HSE predicts that CsCdAuTe2 in Cmme has a computed band gap Eg of 2.6 eV. HSE predicts that Mg2Ag7Sn2Sb in Cmmm has a computed band gap Eg of 0.0 eV. HSE gives Sr2IrTaO6 in C2/m a computed band gap Eg of 3.1 eV. r²SCAN gives Ba2Ga2Ge in C2/m a computed band gap Eg of 0.0 eV. HSE gives Y2PdGeSi in C2/m a computed band gap Eg of 0.0 eV. HSE gives PrAlH6 in R-3m (remark: 4f levels left out) a computed band gap Eg of 3.0 eV. HSE gives Ba3Fe2MoO9 in P-3m1 a computed band gap Eg of 3.3 eV. r²SCAN gives Ba2Pd3Zn in Pmm2 a computed band gap Eg of 0.0 eV. r²SCAN predicts that Hf3Pd2PtGa3 in P-6 has a computed band gap Eg of 0.0 eV. GW (G0W0 from r2SCAN) gives orthorhombic lanthanum rhodate a computed band gap Eg of 1.6 eV. Experimentally, it has a band gap of 1.6 eV. HSE gives C7H10FN3O3S in P-1 a computed band gap Eg of 4.8 eV. HSE predicts that PbEuI4 in C2/m has a computed band gap Eg of 2.6 eV. HSE gives Li7NbN4 in P4_2/nmc a computed band gap Eg of 4.0 eV. HSE predicts that Cs3AcU2Te6 in C2/m has a computed band gap Eg of 1.4 eV. HSE gives CsNa2TlI4 in P2/m a computed band gap Eg of 3.8 eV. HSE gives C15H16N2O2 in P-1 a computed band gap Eg of 4.0 eV.